PET-OMat-S+D3(BJ) (machine-learned potential) gives Al_Cd in ordered Cd₀.₂₅Zn₀.₇₅Te in P1 (1 in 4) a substitutional energy of 0.4 eV.